DFT results

amorphous Ga-Zn mixed oxide with a molar Ga-to-Zn ratio of 2:1, O atom (neighbours Ga at 1.94 Å (which has 4 O), Ga at 1.96 Å (4 O), Ga at 1.99 Å (4 O)), undefected host, quenched structure no. 3, broadening width 1 eV, energies corrected to reproduce the experimental peak in ZnO
functional: r2SCAN with half a core hole
remark: such values missed their lab check; a learned potential made the glass
O K-edge absorption onset at a cross section of 0.25 Mb: 532.96 eV
intensity-weighted mean energy of the O K-edge absorption (528–548 eV): 538.71 eV
O K-edge XANES peak energy (peak 1 of 2): 534.6 eV
E_peak (O K-edge XAS, 2nd of 2 peaks): 538.3 eV